Computed values

Task: estimate the DFT-r2SCAN result for RbYP2O7 (#14).
Answer: heat of formation -2.91 eV atom⁻¹

Q: What does DFT-r2SCAN give for Ni5Pt7 (#25)?
A: The heat of formation is -0.10 eV atom⁻¹.

Q: What does DFT-r2SCAN give for Sc6BiAs2Se3 (#12)?
A: The heat of formation is -1.59 eV atom⁻¹.

Task: estimate the DFT-r2SCAN result for TaMoMn4 (F-43m).
Answer: heat of formation 0.04 eV atom⁻¹

Task: estimate the DFT-r2SCAN result for Ba8Au2Ga (#8).
Answer: heat of formation -0.33 eV atom⁻¹

Task: estimate the DFT-r2SCAN result for Pb2PaZrO8 (#65).
Answer: heat of formation -2.44 eV atom⁻¹

Task: estimate the DFT-r2SCAN result for Nb6InGa (R-3).
Answer: heat of formation -0.14 eV atom⁻¹

Task: estimate the r²SCAN+rVV10 result for Au2InGeTe4 (#82).
Answer: heat of formation -0.05 eV atom⁻¹

Task: estimate the r²SCAN+rVV10 result for Ba3Sc2Bi4 (#12).
Answer: heat of formation -1.00 eV atom⁻¹

Q: What does DFT-r2SCAN give for FrMgPO4·6H2O (#216)?
A: The heat of formation is -1.53 eV atom⁻¹.

Q: What does DFT-r2SCAN give for Li5Hf2F13 (#12)?
A: The heat of formation is -3.59 eV atom⁻¹.

Q: What does r²SCAN+U+rVV10 give for Mg3MnBr8 (R-3m)?
A: The heat of formation is -1.60 eV atom⁻¹.

Task: estimate the r²SCAN+rVV10 result for Li3Ba2US6 (C2/m).
Answer: heat of formation -1.84 eV atom⁻¹

Q: What does DFT-r2SCAN give for Sc6RuAl3 (#11)?
A: The heat of formation is -0.44 eV atom⁻¹.

Task: estimate the r²SCAN+rVV10 result for CsK3ZnSb2 (#194).
Answer: heat of formation -0.57 eV atom⁻¹

Q: What does r²SCAN+U+rVV10 give for CaMnIn2Cl6 (#148)?
A: The heat of formation is -1.67 eV atom⁻¹.